rev-vdW-DF2 gives Li₂AuSn (F4̄3m) (+2.4% biaxial strain in (111), no Poisson relaxation) a DOS within ~0.2 eV of EF of 0.267 states/eV per atom, a mean magnitude of the group velocity on the Fermi surface of 10.13 10⁵ m/s, a strain-induced change in total energy of 8.678 meV per atom and a direction-averaged in-plane stress σip (positive for tension) of 3.090 GPa. r2SCAN predicts that HgBiO2 (P63/mmc) has a DOS within ~0.2 eV of EF of 0.559 states/eV per atom. PBE+D3(BJ) gives PbGe₃ (P3m1) (lattice parameters set to SnGe₃ values) a DOS within ~0.2 eV of EF of 0.156 states/eV per atom and a mean magnitude of the group velocity on the Fermi surface of 4.429 10⁵ m/s. PBEsol gives CoAl2Ni (Cm) a DOS within ~0.2 eV of EF of 0.522 states/eV per atom and a mean magnitude of the group velocity on the Fermi surface of 3.273 10⁵ m/s. WC gives VNbO₄ (P4̄m2) (lattice parameters set to LuNbO₄ values) a DOS within ~0.2 eV of EF of 0.346 states/eV per atom, a spin polarization P close to the Fermi level of 87.09 % and a maximum spin magnetic moment on a single atom of 1.730 μ_B. PBE predicts that hexagonal PtPb (+0.5% (101̄0) biaxial strain) has a DOS within ~0.2 eV of EF of 0.525 states/eV per atom, a mean magnitude of the group velocity on the Fermi surface of 7.424 10⁵ m/s, a strain-induced change in total energy of 0.473 meV per atom and a direction-averaged in-plane stress σip (positive for tension) of 0.644 GPa. PBEsol predicts that AgMgAuSn (F-43m) (at 4.5 GPa) has a DOS within ~0.2 eV of EF of 0.289 states/eV per atom and a mean magnitude of the group velocity on the Fermi surface of 8.820 10⁵ m/s. LDA predicts that PtNiTe₂ (P3̄m1) (under uniaxial strain of +0.75% in the [11̄00] direction) has a DOS within ~0.2 eV of EF of 0.644 states/eV per atom. GFN1-xTB (tight binding) gives Ge₄SiC₃ (P3m1) a DOS within ~0.2 eV of EF of 0.345 states/eV per atom. PBEsol gives Si₂CGe (P4̄m2) (under uniaxial strain of +1% in the [110] direction) a DOS within ~0.2 eV of EF of 0.109 states/eV per atom, a strain-induced change in total energy of 0.692 meV per atom and an axial stress under uniaxial loading (tensile positive) of 1.632 GPa. PBEsol gives BaPd₂P₂ (I4/mmm) (relaxed from C2/m) (remark: doubtful) a DOS within ~0.2 eV of EF of 0.432 states/eV per atom. PBEsol predicts that PtPd₃Ni₂Si₃ (Amm2) (under uniaxial strain of +1% in the [001] direction) has a DOS within ~0.2 eV of EF of 0.212 states/eV per atom, a strain-induced change in total energy of 0.625 meV per atom and an axial stress under uniaxial loading (tensile positive) of 1.572 GPa. PBE gives NaCl-type vanadium monohydride a DOS within ~0.2 eV of EF of 0.819 states/eV per atom and a mean magnitude of the group velocity on the Fermi surface of 2.937 10⁵ m/s. PBEsol gives CoAuTl₃ (P3m1) a DOS within ~0.2 eV of EF of 0.408 states/eV per atom. PBE+D3(BJ) gives ZrPt₂Se₆ (P3̄m1) a DOS within ~0.2 eV of EF of 0.148 states/eV per atom. PBEsol predicts that VS (vanadium monosulfide) (Fm3̄m) (remark: not the ground state) has a DOS within ~0.2 eV of EF of 1.426 states/eV per atom, a mean magnitude of the group velocity on the Fermi surface of 2.976 10⁵ m/s, a spin polarization P close to the Fermi level of 47.24 %, an elastic stiffness constant C11 of 256.1 GPa, an elastic stiffness constant C12 of 1.93 GPa and an elastic stiffness constant C44 of -7.56 GPa.